Calculated properties

HSE06 hybrid DFT gives the (100) surface of CsPbBr3 (space group Cmcm, orthorhombic) (film thickness 4.5 Å) a surface energy of 0.09 J/m².
TM gives the (110) surface of IrRhZnSn (space group F-43m, cubic) (film thickness 6.6 Å) (remark: doubtful: it includes the strain energy of another functional's geometry) a surface energy of 1.71 J/m².
SevenNet-l3i5 (machine-learned potential) gives the (10-11) surface of Au3Cu (space group P63/mmc, hexagonal) (film thickness 10.1 Å) a surface energy of 0.94 J/m².
r2SCAN meta-GGA gives the (001) surface of Y5Fe2 (space group C2/c) (10.3 Å film) a surface energy of 1.28 J/m².
MACE-MPA-0+D3(BJ) (machine-learned potential) predicts that the (001) surface of BaH4O2Br2 (space group C2/c, monoclinic) (film thickness 3.8 Å) has a surface energy of 0.34 J/m².
HSE06 hybrid DFT gives the (001) surface of MoRh2 (space group Pnma) (16.4 Å film) (remark: doubtful: it includes the strain energy of another functional's geometry) a surface energy of 3.00 J/m².
GGA-PBEsol predicts that the (110) surface of MnBiO4 (space group I41/amd) (7.7 Å film) has a surface energy of 0.47 J/m².
r2SCAN meta-GGA predicts that the (100) surface of Nb6VPt (space group I4/mmm, tetragonal) (film thickness 6.8 Å) has a surface energy of 2.34 J/m².
HSE06 hybrid DFT gives the (10-11) surface of Ti (space group P6/mmm) (15.9 Å film) (remark: doubtful: it includes the strain energy of another functional's geometry) a surface energy of 2.29 J/m². Experimentally, Ti (phase not stated) has a mean surface energy of 1.7 J/m² (high temperature, printed temperature unit doubtful).
HSE06 hybrid DFT predicts that the (001) surface of Sc4FeBi (space group C2/c, monoclinic) (film thickness 7.7 Å) (remark: doubtful: it includes the strain energy of another functional's geometry) has a surface energy of 1.35 J/m².
HSE06 hybrid DFT predicts that the (110) surface of AuGa (space group Pnma, orthorhombic) (film thickness 6.2 Å) (remark: doubtful: it includes the strain energy of another functional's geometry) has a surface energy of 0.81 J/m².
DFT-LDA gives the (101) surface of Fe2IrAl3 (space group P4/mmm) (11.0 Å film) (remark: doubtful: it includes the strain energy of another functional's geometry) a surface energy of 3.07 J/m².
LDA+SOC gives the (010) surface of UReB4 (space group Cmmm, orthorhombic) (film thickness 13.9 Å) (remark: doubtful: it includes the strain energy of another functional's geometry) a surface energy of 3.22 J/m².
PET-OMat-S (machine-learned potential) predicts that the (110) surface of Cs2NbBr2I4 (space group C2/m, monoclinic) (film thickness 6.8 Å) has a surface energy of 0.05 J/m².
DFT-LDA predicts that the (100) surface of RuIr4 (space group I4/m, tetragonal) (film thickness 9.0 Å) (remark: doubtful: it includes the strain energy of another functional's geometry) has a surface energy of 3.89 J/m².
HSE06 hybrid DFT predicts that the (0001) surface of WPt3 (space group P63/mmc) (9.2 Å film) (remark: doubtful: it includes the strain energy of another functional's geometry) has a surface energy of 1.97 J/m².
r2SCAN-L gives the (0001) surface of TaRh3 (space group R-3m) (17.7 Å film) (remark: doubtful: it includes the strain energy of another functional's geometry) a surface energy of 2.31 J/m².
HSE06 hybrid DFT predicts that the (11-20) surface of MgHfAs2 (space group R3m) (3.8 Å film) (remark: doubtful: it includes the strain energy of another functional's geometry) has a surface energy of 0.70 J/m².
GGA-PBEsol gives the (110) surface of SrHN (space group I4mm, tetragonal) (film thickness 10.6 Å) a surface energy of 0.24 J/m².
WC predicts that the (110) surface of Mg3PtAu2 (space group P4/mmm, tetragonal) (film thickness 9.0 Å) (remark: doubtful: it includes the strain energy of another functional's geometry) has a surface energy of 1.29 J/m².
PET-OMat-S (machine-learned potential) predicts that the (100) surface of Ni3Cu (space group Imm2, orthorhombic) (film thickness 7.4 Å) has a surface energy of 2.25 J/m².
HSE06 hybrid DFT predicts that the (11-20) surface of SrTe (space group P63/mmc, hexagonal) (film thickness 11.5 Å) has a surface energy of 0.55 J/m².
GGA-PBEsol gives the (010) surface of Na2CN2 (space group C2/m, monoclinic) (film thickness 14.8 Å) a surface energy of 0.31 J/m².
AM05 gives the (110) surface of Ti2TaZn (space group P4/mmm) (9.1 Å film) (remark: doubtful: it includes the strain energy of another functional's geometry) a surface energy of 2.31 J/m².